formula & space group & system & method & remark & surface energy σ [J m⁻²] \\
\hline
NaBeP & P-6m2 & (11-20) surface, 20.1 Å film & DFT (LDA) & doubtful: it includes the strain energy of another functional's geometry & 1.1 \\
La$_{2}$PtPd$_{2}$ & Immm, #71 & (100) facet, 12.4 Å thick layer & rev-vdW-DF2 & doubtful: it includes the strain energy of another functional's geometry & 1.4 \\
Sc2InN3 & P4/nmm & (100) surface, 9.6 Å film & DFT (LDA) & doubtful: it includes the strain energy of another functional's geometry & 2.6 \\
Y3Ni2Si2 & Immm & (100) surface, 10.0 Å film & DFT (PBEsol) & - & 1.6 \\
Ca$_{2}$NiCuSn$_{4}$ & Amm2, #38 & (010) facet, 8.7 Å thick layer & r2SCAN+rVV10 & - & 0.9 \\
InAl3As2Sb2 & P3m1 & (11-20) surface, 6.4 Å film & hybrid DFT (HSE06) & - & 0.5 \\
RuRh$_{4}$Al$_{5}$ & P4/mmm, #123 & (110) facet, 4.2 Å thick layer & hybrid DFT (HSE06) & doubtful: it includes the strain energy of another functional's geometry & 2.4 \\
LaAu$_{2}$GaSn & P4/nmm, #129 & (100) facet, 6.8 Å thick layer & hybrid DFT (HSE06) & doubtful: it includes the strain energy of another functional's geometry & 1.0 \\
Nb$_{2}$NiGe$_{2}$ & C2/m, #12 & (100) facet, 4.3 Å thick layer & PET-OMat-S (machine-learned potential) & - & 1.6 \\
Ba$_{4}$PdCuZn$_{2}$ & P$\bar{6}$m2, #187 & (11$\bar{2}$0) facet, 4.5 Å thick layer & hybrid DFT (HSE06) & doubtful: it includes the strain energy of another functional's geometry & 0.4 \\
SrAu$_{3}$ & R$\bar{3}$m, #166 & (11$\bar{2}$0) facet, 9.3 Å thick layer & r2SCAN+SOC & doubtful: it includes the strain energy of another functional's geometry & 0.8 \\
ordered Cd$_{0.25}$Hg$_{0.5}$Zn$_{0.25}$S & I$\bar{4}$2m, #121 & (100) facet, 14.3 Å thick layer & mBEEF & doubtful: it includes the strain energy of another functional's geometry & 0.6 \\
PdNiCu2 & R-3m & (11-20) surface, 3.9 Å film & DFT (r2SCAN) & doubtful: it includes the strain energy of another functional's geometry & 1.8 \\
ScGeTaO$_{6}$ & P4$_{2}$nm, #102 & (100) facet, 9.3 Å thick layer & SevenNet-0 (machine-learned potential) & - & 0.9 \\
Ca$_{2}$ScPd$_{3}$ & P4/mmm, #123 & (110) facet, 9.5 Å thick layer & PET-OMAD-S (machine-learned potential) & - & 0.8 \\
V$_{5}$Al$_{4}$ & I4/mmm, #139 & (110) facet, 12.2 Å thick layer & DFT (r2SCAN) & - & 1.9 \\
β-Sr$_{2}$GeN$_{2}$ & - & (110) facet, 9.7 Å thick layer & DFT (r2SCAN) & - & 0.8 \\
Fe$_{4}$Pt$_{4}$Ni & I4/mmm, #139 & (110) facet, 11.4 Å thick layer & HISS & doubtful: it includes the strain energy of another functional's geometry & 1.4 \\
YbIn3 & Pm-3m & (111) surface, 5.3 Å film & DFT (PBEsol) & - & 0.8 \\
WCr2 & P63/mmc & (10-10) surface, 4.1 Å film & r2SCAN+rVV10 & - & 3.9 \\
Cr$_{2}$TeO$_{6}$ & P4$_{2}$/mnm, #136 & (001) facet, 18.3 Å thick layer & hybrid DFT (HSE06) & - & 2.1 \\
KInS & Cmcm, #63 & (001) facet, 15.0 Å thick layer & PET-OMAD-S (machine-learned potential) & - & 0.2 \\
LaSc$_{2}$Ni & P4/mmm, #123 & (110) facet, 4.6 Å thick layer & DFT (r2SCAN) & - & 1.0 \\
FePd$_{3}$Cu & Cmcm, #63 & (100) facet, 5.8 Å thick layer & r2SCAN+rVV10 & - & 2.1 \\
TlSe-type In$_{0.5}$Ga$_{0.5}$Se & - & (100) facet, 12.2 Å thick layer & hybrid DFT (HSE06) & doubtful: it includes the strain energy of another functional's geometry & 0.1 \\
BaCuAlSi$_{2}$ & I$\bar{4}$m2, #119 & (100) facet, 6.5 Å thick layer & PET-MAD-S 1.6 (machine-learned potential) & - & 0.9 \\
NbRh & Pmma, #51 & (100) facet, 13.6 Å thick layer & DFT (r2SCAN) & - & 2.3 \\
Ti$_{5}$Ru & P4/mmm, #123 & (110) facet, 4.3 Å thick layer & SevenNet-0 (machine-learned potential) & - & 1.4 \\
Ag$_{2}$SnSTe$_{2}$ & Cmc2$_{1}$, #36 & (100) facet, 6.6 Å thick layer & DFT (r2SCAN) & - & 0.1 \\
CaIrO3 & R-3 & (0001) surface, 9.7 Å film & hybrid DFT (HSE06) & doubtful: it includes the strain energy of another functional's geometry & 0.6 \\
CaScSe$_{2}$ & R$\bar{3}$m, #166 & (10$\bar{1}$0) facet, 5.7 Å thick layer & hybrid DFT (HSE06) & doubtful: it includes the strain energy of another functional's geometry & 1.0 \\
Sc$_{2}$S & P4/nmm, #129 & (110) facet, 10.2 Å thick layer & hybrid DFT (HSE06) & doubtful: it includes the strain energy of another functional's geometry & 0.9 \\